| Compound | System | Method | Remark | Result |
|---|---|---|---|---|
| TiN(111), with a full layer of O in the places of the next N, and H on one O in three | reaction OH* + aniline → NHPh* + H2O, 0.93 nm² cell, gas at 10 Pa | transition-state theory on r2SCAN+rVV10 | this method missed its lab check on sticking probabilities | Arrhenius activation energy at 250 °C, relative to the adsorbed state 3.34 eV; log10(ν / s⁻¹) of the reaction out of the adsorbed state at 250 °C 12.2; log k (base 10, k in s⁻¹) for the surface reaction from the adsorbed state at 250 °C -20.0; log10 of the back-reaction rate constant in s⁻¹ at 250 °C -6.2; log10 of the probability of reaction per gas-surface collision at 250 °C -29.4 |
| a-SiO2 slab with 4.1 surface OH per nm² | reaction O-H* + MoCp2H2 → O-MoH(C5H5)2* + H2 (MoCp2H2 = bis(cyclopentadienyl)dihydridomolybdenum) at a full inhibitor layer of bis(dimethylamino)dimethylsilane (bound by SiMe2(NMe2)2 + H* → SiC4H12N* + C2H7N; 2.1 per nm²), less one molecule per cell,, 1.45 nm² periodic slab, gas held at 10 Pa | transition-state theory on HSE06-D3(BJ)//r2SCAN+rVV10 | not checked against measurements; a spectator ligand has slipped on or left its metal; includes a rearrangement of the surface; one patch of a glass that a learned potential made; the reference layer relaxed to a lower form; the slab has a lower form; with estimated vibrations | Arrhenius activation energy at 250 °C, relative to the adsorbed state 2.72 eV; log k (base 10, k in s⁻¹) for the surface reaction from the adsorbed state at 250 °C -13.5; log10 of the back-reaction rate constant in s⁻¹ at 250 °C -9.4; log10 of the probability of reaction per gas-surface collision at 250 °C -23.2 |
| a-TiO2 slab with 4.1 surface OH per nm² | reaction O-H* + Ru(dmbd)(CO)3 → O-Ru(CO)3(dmbd·H)* (Ru(dmbd)(CO)3 = tricarbonyl(2,3-dimethylbutadiene)ruthenium), 1.46 nm² periodic slab, gas held at 10 Pa | transition-state theory on HSE06-D3(BJ)//r2SCAN+rVV10 | r2SCAN+rVV10 missed its lab check on sticking probabilities; a lower path may exist; one patch of a glass that a learned potential made | Arrhenius activation energy at 250 °C, relative to the adsorbed state 0.74 eV; log k (base 10, k in s⁻¹) for the surface reaction from the adsorbed state at 250 °C 5.5; log10 of the back-reaction rate constant in s⁻¹ at 250 °C 10.6; log10 of the forward turnover frequency in s⁻¹ at 250 °C, neglecting the reverse reaction 1.9 |
| a-Al2O3 slab with 7.2 surface OH per nm² | reaction O-H* + GeH4 → O-GeH3* + H2, 1.11 nm² periodic slab, gas held at 10 Pa | transition-state theory on r2SCAN+rVV10 | this method missed its lab check on sticking probabilities; a higher saddle may lie on the way; a lower path may exist; includes a surface proton's move; one patch of a glass that a learned potential made; other bonds change too; the slab has a lower form | Arrhenius activation energy at 250 °C, relative to the adsorbed state 1.56 eV; log10(ν / s⁻¹) of the reaction out of the adsorbed state at 250 °C 10.8; log k (base 10, k in s⁻¹) for the surface reaction from the adsorbed state at 250 °C -4.2 |